Calculated properties

r²SCAN on PBEsol geometries predicts that Ca randomly substituted for Al in Al4Ca (space group I4/mmm) (6.0 defects per 100 lattice sites, i.e. 8% of the Al sublattice) (remark: the lattice partly rebuilt itself on relaxing) has a density of states at the Fermi level of 0.32 states/(eV atom).
ωB97M-V//ωB97X-D3(BJ) gives gaseous RuCl4⁺ (doublet, cation of: ruthenium tetrachloride) an electronic energy of the quartet relative to the doublet of 0.36 eV.
transition-state theory on r²SCAN+rVV10 gives the reaction O-H* + Ru(tmm)(CO)3 → O-Ru(CO)3(tmm·H)* (Ru(tmm)(CO)3 = tricarbonyl(trimethylenemethane)ruthenium) at a full inhibitor layer of tris(dimethylamino)(methyl)silane (bound by SiMe(NMe2)3 + H* → SiC5H15N2* + C2H7N; 1.4 per nm²) on amorphous SiO2 with 4.1 OH per nm² (1.45 nm² cell, gas at 10 Pa) (remark: not checked against measurements; from a constrained structure, not a true saddle; one patch of a glass that a learned potential made; the slab has a lower form; with estimated vibrations) a Arrhenius activation energy of the reaction from the adsorbed state (250 °C) of 1.39 eV, a log10 of the prefactor of the reaction from the adsorbed state in s⁻¹ (250 °C) of 11.9, a log10 of the rate constant of the reaction from the adsorbed state in s⁻¹ (250 °C) of -1.5, a log10 of the reverse rate constant in s⁻¹ (250 °C) of 3.1 and a log10 of the forward rate per site in s⁻¹, ignoring the reverse reaction (250 °C) of -9.8.
DD-r²SCAN + one-dimensional multiphonon theory with HSE06 coupling gives a Si monovacancy paired with a F substitutional on C in 4H-SiC (space group P63mc) (on the hexagonal site of Si and the quasi-cubic site of C, magnetic moment 2 μB at charge +1 and 1 μB at charge 0, metastable configuration at charge 0) (remark: from an extrapolated curve; other routes probably dominate; such values missed their lab check badly, and real capture can be far faster) a direct multiphonon capture cross-section at 300 K (electron capture at charge +1) of 3e-20 cm².